DFT results

F segregated at the Σ3 (111)[1-10] symmetric tilt grain boundary in fcc Ir, substitutional for Ir in the GB plane, 0.77 nm² per solute by r2SCAN (remark: this method missed its lab check) -> solute binding energy relative to a substitutional site in bulk Ir, negative if bound -0.30 eV